First-principles data

Compound; Symmetry; Theory; Lowest optical-branch frequency at the BZ center (negative for an imaginary mode) [cm^-1]
Ba₂PbTiO₆; Fm3̄m, cubic; DFT-PBEsol; -27.46
breithauptite (nickel monoantimonide); -; MACE-MPA-0 (machine-learned potential); 120.9